## CoCp2 adsorbed on bare bixbyite In2O3(111), coverage 0.56 per nm², intact
r2SCAN+rVV10 results
remark: not checked against measurements; a self-trapped state could be lower; the gap nearly closes, so it's sensitive to the cell and method
adsorption energy (negative if bound): -1.53 eV